Computed values

When the Σ17 (223)[1-10] symmetric tilt grain boundary in rock-salt TiC is calculated with r²SCAN (remark: not checked against measurements; a lower structure may exist), the work of separation (W$_{sep}$) is 5.25 J/m². We ran HSE06 + Boltzmann transport with a constant mean free path on zirconium thallium carbide [P6$_{3}$/mmc] (r2SCAN-relaxed structure) (remark: the same calculation in r2SCAN missed its lab check; so anisotropic that a polycrystal's value can lie far from the mean) and found that its apparent charge-carrier density from the modulus of the mean Hall constant at 295 K is 0.971 ×10²² cm⁻³ and its μ$_{H}$(295 K) per nm of mean free path is 2.88 cm2/V·s. When anatase-phase TiO$_{2}$ in which tin replaces 1 of the titanium atoms in 8 formula units (fully relaxed, P$\bar{4}$2m, axes of the ideal anatase cell, a ≤ b) is calculated with DFT-LDA (remark: the same calculation in PBEsol on the r2SCAN+rVV10 structure missed its lab check), the aa component of the electronic dielectric tensor is 6.40, the clamped-ion permittivity along the b axis is 6.40 and the optical-frequency dielectric constant for E ∥ c is 5.93. We ran scalar-relativistic LDA on a free pair of neutral molybdenum and tellurium atoms (lowest unrestricted SCF solution located) (remark: unlike r2SCAN's) and found that its number of unpaired electrons (n$_{α}$ − n$_{β}$) at r = 1.1 Å is 0.00, its number of unpaired electrons (n$_{α}$ − n$_{β}$) at r = 1.5 Å is 2, its number of unpaired electrons (n$_{α}$ − n$_{β}$) at r = 1.6 Å is 2, its number of unpaired electrons (n$_{α}$ − n$_{β}$) at r = 1.8 Å is 2 and its number of unpaired electrons (n$_{α}$ − n$_{β}$) at r = 2 Å is 2. We ran r²SCAN+rVV10 on a surface W atom (bonded to 10 W, and to O of the adsorbate; 0.1 Å above the adsorbate-free surface's top heavy atom; one of 2 alike) beside intact adsorbed tricarbonyl(2,3-dimethylbutadiene)ruthenium on bare W(110) (coverage 0.88 per nm²) (remark: at best metastable, as a reacted form is lower) and found that its minimum bond distance r$_{min}$(W–W) is 2.69 Å, its longest W–W bond is 3.24 Å and its substrate–adsorbate bond distance d(W–O) is 2.26 Å. When the reaction HCl(g) → HCl(surface, split or whole) on initially clean β-Si$_{3}$N$_{4}$(10$\bar{1}$0) surface after adsorption of 0.8 HCl molecules per nm² (A = 1.32 nm² per surface cell) is calculated with RPA@PBEsol//r²SCAN+rVV10 (remark: not checked against measurements; a rebuilt layer, which a real surface needn't reach), the ΔE$_{r}$ averaged over coverage from 0 to this value is -4.06 eV. We ran r²SCAN+rVV10 on the band of the bend of SiH bonded to three Si (2 modes per cell) at the reacting site after the step NH3(g) → NH2* + H* (at the two atoms of one dimer (bare Si and bare Si)) on clean, 2×1-reconstructed (001) face of silicon (A$_{cell}$ = 2.4 nm²) (remark: the product may have lower forms) and found that its minimum harmonic wavenumber among the band's modes is 595 cm⁻¹ and its highest harmonic frequency in the band is 622 cm⁻¹. When gaseous FeH2 (name: iron dihydride) is calculated with PBE0-D3(BJ)//ωB97X-D3(BJ) (remark: not checked against measurements), the first vertical ionization energy is 9.83 eV, the IE_ad (rearranged cation structure) is 7.76 eV, the EA_v is 0.96 eV, the EA_adiab is 0.95 eV and the anion vertical electron detachment energy (VEDE) is 0.97 eV. We ran r²SCAN-D4//ωB97X-D3(BJ) on the gas-phase electron-impact dissociative ionization CoBr(CO) + e⁻ → CO⁺ + CoBr + 2e⁻ (remark: not checked against measurements; the double hybrid and the other functionals disagree) and found that its thermochemical onset at 0 K is 16.10 eV. When HfSiO$_{4}$/Si(001) interface with a nearby oxygen vacancy (interface no. 2, lower (001) face of Si/amorphous HfSiO$_{4}$, 5.7 Å from the interface into the HfSiO$_{4}$, site coordinated by 2 Si) is calculated with HSE (remark: one site in one model; this method missed its lab check), the a$_{iso}$ (29Si, atom with the most spin, q = +1) is -1151.4 MHz. When a neutral N atom on C's site in H-covered 4H-SiC(000-1) (0.98 nm² cell) is calculated with r²SCAN+rVV10 (remark: its electronic state is in doubt), the average N–host bond length in the topmost atomic layer is 1.89 Å. When O-for-Se substitution in suspended single-layer GeSe with puckered (phosphorene-like) structure is calculated with dielectric-dependent range-separated hybrid r²SCAN (remark: an unsure charge correction; such values missed their lab check), the (0/2+) defect level above the top of the valence band is -0.31 eV, the (0/2+) defect level below the bottom of the conduction band is 2.96 eV, the CTL (+2/0) w.r.t. vacuum is -5.82 eV, the (2−/0) defect level above the top of the valence band is 2.19 eV, the (2−/0) defect level below the bottom of the conduction band is 0.46 eV and the CTL (0/-2) w.r.t. vacuum is -3.32 eV.